Calculations on As₂MgTe₄ in R3̄m with HSE06 yield a theoretical energy band gap of 0.7 eV. With r²SCAN, we obtain for Cs2HgCd2Te3S in C2 (no spin) a theoretical smallest direct gap of 1.81 eV. Calculations on Al₅H₂NO₁₀ in P1̄ with r2SCAN+rVV10 yield an elastic shear modulus of 56 GPa and an E-modulus of 140 GPa. Calculations on lithium niobium oxide (LiNb₁₃O₃₃) in C2/m with Meep, on r2SCAN with the gap of HSE06 yield a metalens zone efficiency at 532 nm of 41 %. With r2SCAN, with independent particles, we obtain for protactinium ruthenium boride (PaRu₃B) in Pm3̄m (gap: HSE06, wavelength: 365, period: 100, width: 30, height: 150) a real part of the film's complex refractive index at 365 nm of 4.10 and a 365 nm k value of the film of 3.36. Calculations on NaNbO₅Si in P2₁/c with HSE06 yield a theoretical smallest direct gap of 5.04 eV. Calculations on distorted rutile MoO₂ (wavelength: 555, thickness: 200) with GGA-PBEsol yield a smallest principal value of ħω_p of 2.00 eV, a ratio of the second-largest to the largest principal plasma energy of 0.98, a reflectance at 555 nm of 22 %, a localized surface plasmon resonance quality factor −ε1/ε2 at 555 nm of 0.00, a CIELAB lightness of 56 and a CIELAB red–green component of 17. With r2SCAN+rVV10, we obtain for a (131)-oriented surface of barium copper gallium nitride (Ba₄CuGaN₄) in Cmmm a surface energy per unit area of 0.6 J/m^2. Calculations on a (021)-oriented surface of hafnium manganese boride (HfMnB₄) in Cmmm with r²SCAN yield a surface energy per unit area of 2.7 J/m^2. With r²SCAN, we obtain for GeHRuY in P4/nmm an elastic shear modulus of 68 GPa and an E-modulus of 168 GPa. Calculations on TiSnCl6 in R-3 with DD-RSH-CAM with spin-orbit coupling yield a theoretical energy band gap of 2.6 eV. Calculations on AgAl(AsO4)F in Pnna (temperature: 300, mass of: Al, mass: 47.9) with Boltzmann equation in r2SCAN+rVV10, with Al's mass set to 47.9 yield a mean fractional linewidth ⟨Γ/ω⟩ at room temperature from the phonon BTE (r2SCAN, one element assigned a different mass) of 4.96 %, a wave-like tunneling fraction of the lattice thermal conductivity at room temperature from the Boltzmann transport equation in r2SCAN with the mass of one element altered of 53.51 %, a Γ_4ph/Γ_total of heat-carrying phonons at room temperature (r2SCAN, BTE, mass of one element changed) of 16.9 % and a mean free path Λ50 at which the normalized cumulative κ_lat reaches 0.5 (r²SCAN BTE, one element's mass modified, T = 300 K) of 1.5 nm. With r²SCAN, we obtain for tungsten osmium boride (WOsB₂) in P6̄m2 a magnetic moment of 0.0 μB per atom. Calculations on barium calcium magnesium telluride (BaCaMgTe₃) in Pnma with r²SCAN yield an incompressibility of 25 GPa. With r²SCAN, we obtain for the Sc-Ni-In compound ScNi₄In in F4̄3m a formation energy per atom of -0.4 eV/atom. Calculations on NaOs₄Sb₉Te₃ in R3 (temperature: 300) with Boltzmann equation in PET-MAD, on a structure that the potential relaxed and DFT didn't yield a Tr(κL)/3 at room temperature (BTE, ML interatomic potential) of 4.75 W/m·K, a BTE-calculated κ_latt in the direction of easiest heat flow at room temperature (ML interatomic potential) of 5.08 W/m·K, a Boltzmann-transport lattice thermal conductivity κl along the poorest-conducting direction at room temperature from a machine-learned force field of 4.58 W/m·K, a max/min LTC anisotropy at room temperature (MLIP-BTE) of 1.11, an average isotopically pure lattice thermal conductivity at room temperature (BTE, machine-learning potential) of 4.77 W/m·K and a MLIP-BTE average phonon linewidth normalized by frequency at room temperature of 0.72 %. Calculations on NdRuO3 in Pnma (double counting: following, bands: r2scan, kelvin: 600) with r2SCAN+DMFT at 600 K yield a relative change in resistivity for a tenfold reduction in the assumed scattering rate of 20 % and a paramagnetic DMFT electronic thermal conductivity at 600 K of 1.3 W/m·K. With GGA-PBEsol, we obtain for ClHfK₂Te₂ in P3̄m1 a magnetic moment of 0.0 μB per atom. With linear response in r2SCAN, we obtain for L12 Al₃Zr in Pm3̄m (spin-orbit: if heavy) an electron-phonon coupling constant λ of 0.40. Calculations on tantalum arsenide (TaAs) in P6̄m2 with r2SCAN's bands fitted to HSE06's (with spin-orbit coupling) yield an Eg used (HSE06+SOC, < 0 for band overlap) of -0.27 eV. Calculations on sodium cadmium fluoride (Na₂CdF₄) in Fd3̄m with r²SCAN yield a theoretical energy band gap of 4.7 eV. Calculations on HfGeBr4Cl2 in Cm with HSE06 yield a theoretical smallest direct gap of 4.22 eV. Calculations on Rb6BaSnNb6O21 in R3 with GGA-PBEsol yield an average volume per atom of 13 A^3/atom. Calculations on strontium zinc gallium nitride (SrZn₂Ga₂N₄) in P4/m with r²SCAN yield a formation energy per atom of -0.5 eV/atom.